DFT results

## AuMg2Ca in No. 63
PBEsol + SOC results
resistivity at 300 K with current parallel to a: 12 μΩ cm
ρb(300 K): 23 μΩ cm
c-axis resistivity at 300 K: 16 μΩ cm

## Ni4DyB in No. 191
r2SCAN meta-GGA results
resistivity at 300 K with current parallel to a: 29 μΩ cm
c-axis resistivity at 300 K: 10 μΩ cm

## TbCo2Si2 in I4/mmm
r2SCAN meta-GGA results
resistivity at 300 K with current parallel to a: 18 μΩ cm
c-axis resistivity at 300 K: 8.5 μΩ cm

## Pd5SnSi in P4/mmm
r2SCAN meta-GGA results
resistivity at 300 K with current parallel to a: 14 μΩ cm
c-axis resistivity at 300 K: 11 μΩ cm

## ordered W0.75Mo0.25 in No. 123
r2SCAN meta-GGA results
resistivity at 300 K with current parallel to a: 5.5 μΩ cm
c-axis resistivity at 300 K: 5.6 μΩ cm

## PtHoAs in No. 194
r2SCAN meta-GGA results
resistivity at 300 K with current parallel to a: 49 μΩ cm
c-axis resistivity at 300 K: 38 μΩ cm

## TlPd5As in No. 123
PBEsol + SOC results
resistivity at 300 K with current parallel to a: 16 μΩ cm
c-axis resistivity at 300 K: 10 μΩ cm

## Ir2BaB2 in No. 139
r2SCAN meta-GGA results
resistivity at 300 K with current parallel to a: 24 μΩ cm
c-axis resistivity at 300 K: 44 μΩ cm